Relaxed structures from a DFT study of the reaction O-H* + InEt3 → O-InEt2* + C2H6 (first ligand exchange) on hydroxylated α-Al2O3(0001), with 15.3 bridging OH per nm²

They can include metastable forms, forms that only their symmetry keeps from distorting, and reference structures, such as a clean host or a free molecule. Many lattices were held, and may come from another functional. Learned potentials proposed many of the starting structures, and made any amorphous part.

A slab (49 Al, 4 C, 30 H, 1 In and 84 O atoms), relaxed in r2SCAN+rVV10 with the first 35 atoms held:
168
Lattice="12.5758 0 0 -6.2879 10.891 0 0 0 25" pbc="T T F"
Al 0.001 0 6
Al 8.085 1.556 6
Al 3.594 3.112 6
Al -0.897 4.668 6
Al 7.187 6.224 6
Al 2.696 7.78 6
Al -1.796 9.335 6
O 11.002 0.59 6.137
O 1.299 1.069 6.137
O 3.871 1.453 6.137
O 6.511 2.146 6.137
O 9.383 2.625 6.137
O -0.621 3.009 6.137
O 2.019 3.702 6.137
O 4.892 4.181 6.137
O 7.464 4.565 6.137
O -2.472 5.258 6.137
O 0.401 5.737 6.137
O 2.972 6.121 6.137
O 5.612 6.814 6.137
O -4.091 7.293 6.137
O -1.519 7.677 6.137
O 1.121 8.369 6.137
O 3.994 8.848 6.137
O 6.565 9.233 6.137
O -3.37 9.925 6.137
O -0.498 10.404 6.137
O 2.074 10.789 6.137
Al 5.391 1.038 7.002
Al 0.899 2.594 7.002
Al 8.984 4.149 7.002
Al 4.492 5.705 7.002
Al 0.001 7.261 7.002
Al -4.491 8.817 7.002
Al 3.594 10.373 7.002
Al 2.696 0.52 7.278
Al 10.781 2.077 7.278
Al 6.289 3.631 7.279
Al 1.796 5.186 7.279
Al -2.695 6.74 7.277
Al 5.391 8.299 7.279
Al 0.9 9.855 7.278
O 4.28 0.065 8.281
O 6.788 0.557 8.279
O 9.6 0.931 8.276
O -0.213 1.622 8.277
O 2.299 2.114 8.272
O 5.108 2.486 8.277
O 7.867 3.176 8.278
O 10.379 3.67 8.273
O 0.614 4.047 8.278
O 3.377 4.736 8.281
O 5.887 5.227 8.274
O 8.698 5.599 8.274
O -1.115 6.292 8.277
O 1.398 6.786 8.277
O 4.206 7.155 8.279
O 6.97 7.847 8.277
O -3.092 8.337 8.276
O -0.282 8.712 8.281
O 2.48 9.401 8.282
O 4.994 9.896 8.277
O -4.771 10.267 8.275
Al 8.089 1.556 9.149
Al 3.595 3.108 9.146
Al 7.184 6.221 9.147
Al 2.695 7.779 9.15
Al -1.797 9.333 9.147
Al 0.008 0.002 9.151
Al -0.905 4.666 9.159
Al 5.391 1.035 9.609
Al 0.895 2.596 9.607
Al 8.979 4.149 9.608
Al 4.485 5.706 9.609
Al -0.004 7.266 9.599
Al -4.491 8.819 9.603
Al 3.603 10.378 9.605
O 8.29 7.183 10.45
O 8.368 0.123 10.455
O 11.193 0.484 10.464
O 1.12 0.967 10.459
O 3.875 1.676 10.461
O 6.695 2.027 10.468
O 9.194 2.519 10.461
O -0.621 3.236 10.453
O 2.207 3.586 10.454
O 4.707 4.074 10.458
O 7.455 4.786 10.455
O -2.287 5.136 10.457
O 0.207 5.652 10.459
O 2.96 6.347 10.473
O 5.795 6.704 10.459
O -1.522 7.898 10.466
O 1.307 8.254 10.479
O 3.822 8.743 10.458
O 6.574 9.466 10.457
O -3.179 9.815 10.458
O -0.674 10.288 10.474
Al 2.705 0.52 11.388
Al 10.782 2.085 11.384
Al 6.289 3.626 11.387
Al 1.758 5.165 11.376
Al -2.723 6.717 11.363
Al 5.419 8.312 11.384
Al 0.925 9.855 11.366
Al -0.011 0.043 11.721
Al 8.064 1.576 11.718
Al 3.572 3.142 11.709
Al -0.88 4.683 11.75
Al 7.149 6.24 11.716
Al 2.74 7.798 11.714
Al -1.818 9.34 11.707
O 6.944 0.418 12.603
H 4.831 0.596 12.647
O 9.604 1.101 12.563
O -0.416 1.566 12.618
O 2.46 2.008 12.601
H 0.314 2.214 12.648
O 5.105 2.665 12.57
O 7.655 3.091 12.624
O -2.042 3.557 12.606
H 8.408 3.709 12.65
O 0.634 4.308 12.611
O 3.174 4.7 12.574
O 6.03 5.106 12.6
H 3.925 5.322 12.588
O 8.678 5.753 12.551
O -1.406 6.201 12.609
O 4.264 7.323 12.552
O 6.78 7.773 12.613
O -2.967 8.225 12.577
H 7.549 8.37 12.63
O -0.267 8.819 12.607
O 2.289 9.321 12.603
O 5.154 9.792 12.599
H 3.033 9.95 12.642
O -4.76 10.451 12.565
O -2.201 10.859 12.624
O 1.631 6.726 12.715
H -0.799 6.94 12.708
H 0.851 7.303 12.781
H 7.36 0.154 13.429
H 2.84 1.738 13.442
H -1.635 3.273 13.431
H 6.419 4.831 13.436
H 5.538 9.507 13.433
H 9.773 1.368 13.468
H 5.265 2.93 13.477
H 8.882 5.972 13.46
H 4.401 7.538 13.476
H -2.679 7.971 13.457
H -0.173 9.22 13.477
H -4.601 10.717 13.472
In 1.345 5.11 14.407
H 4.56 5.4 14.767
H -1.933 5.129 14.886
H -0.428 7.164 14.939
H 3.242 3.247 15.029
C -0.183 6.262 15.51
C 2.949 4.161 15.558
C 4.152 5.087 15.734
C -1.451 5.463 15.811
H 4.969 4.613 16.294
H 3.885 5.997 16.283
H -1.236 4.573 16.412
H -2.19 6.047 16.377
H 0.281 6.601 16.444
H 2.555 3.858 16.535
